We ran PET-OMAD-S (machine-learned potential) on Sr₃Zn₃Bi₂AsH₃ [R3, rhombohedral] and found that its bulk modulus B_0 is 44 GPa.
We ran Stillinger-Weber (force field) on ordered ZnSe₀.₅Te₀.₅ [Pmc2₁, orthorhombic] and found that its bulk modulus B_0 is 74 GPa.
We ran PBEsol on ZrNbSi₂As₂ [P4mm, tetragonal] and found that its bulk modulus B_0 is 148 GPa.
When RbLiMgS₂ [I4̄m2, tetragonal] is calculated with PET-OMAD-S (machine-learned potential), the bulk modulus B_0 is 27 GPa.
When Nb₂RhSi₂ [P4/mbm, tetragonal] is calculated with PET-OMat-S (machine-learned potential), the bulk modulus B_0 is 190 GPa.
When Be4SO3 [P-43m] is calculated with AM05, the bulk modulus B_0 is 164 GPa.
We ran PET-OMat-S (machine-learned potential) on MnFeAuC [P2/m, monoclinic] and found that its bulk modulus B_0 is 171 GPa.
When C15 RbBi₂ is calculated with PBEsol, the bulk modulus B_0 is 32 GPa.